First-principles data

| Formula | Symmetry | System | Functional | Remark | Formation energy E_f [eV] |
|---|---|---|---|---|---|
| La2Pt3Zn4In | P-4m2 | neutral platinum on the zinc site (Pt_Zn) (site 2 of 3), 30-atom supercell, elemental reference states | r²SCAN+D3(BJ)-ATM | doubtful: it includes the strain energy of another functional's geometry | -0.13 |
| La2Zr2GeO9 | C2/m | neutral zirconium on the lanthanum site (Zr_La) (14-fold site), 28-atom supercell, elemental reference states | DFT (PBEsol) | - | 2.91 |
| MgSc2VO6 | P1 | neutral vanadium self-interstitial, 30-atom supercell, elemental reference states | HSE06 hybrid DFT | - | -1.49 |
| Ag7Sn | Fm-3m | neutral silver on the tin site (Ag_Sn), 32-atom host supercell, Ag-rich regime | r2SCAN meta-GGA | - | 0.03 |
| Bi | P63/mmc | neutral Bi interstitial, 32-atom cell, from the pure elements | MACE-MPA-0 (machine-learned potential) | doubtful | 0.07 |
| ordered W0.5Mo0.5STe | - | neutral sulfur monovacancy (V_S) (next to 2 Mo and 1 W) in a sheet, 36-atom supercell, elemental reference states | HSE06 hybrid DFT | - | 3.47 |
| ordered InP0.25As0.25Sb0.5 | I-42m | neutral phosphorus self-interstitial (P_i), 32-atom supercell, elemental reference states | r²SCAN+D3(BJ)-ATM | doubtful | 2.10 |
| Au5AgSb | P4/mmm | neutral gold monovacancy (V_Au) (10-fold site), 28-atom supercell, elemental reference states | HSE06 hybrid DFT | doubtful: it includes the strain energy of another functional's geometry | 0.38 |